Simulation summary

HSE06 ΔSCF on r²SCAN geometries gives an O atom (of a hydroxyl; neighbours Zn at 1.94 Å (which has 4 O), Zn at 2.13 Å (3 O), In at 2.17 Å (6 O); H at 0.972 Å; 0.97 Å from the defect) at interstitial H (charge -1; as a hydroxyl; nearest metals Zn at 2.4 Å, In at 2.5 Å, Zn at 2.5 Å, Zn at 2.9 Å and Ga at 3.1 Å) in low-density amorphous structure of InGaZnO4 at 4.75 grams per cubic centimetre (remark: a learned potential made the glass; metals trap two of the electrons, and in HSE06 such forms are almost never as stable as charge +1; without the cell's charged background, about 0.2 eV higher per unit of positive charge) an O 1s core-level shift (CLS) from the mean O binding energy in the pristine film of 2.10 eV.